Compound & Symmetry & System & Functional & Remark & Result \\
\hline
LaNiCu$_{2}$(11$\bar{2}$0) & R3m, rhombohedral & thickness t = 8.2 Å & HSE06 & - & DOS within ~0.2 eV of E$_{F}$ 0.472 states/eV per atom \\
Rb2ThAg2Se4 & C2/m & neutral Ag vacancy, 27-atom cell, from the pure elements & HSE06 & doubtful: it includes the strain energy of another functional's geometry & E$_{form}$ 1.51 eV \\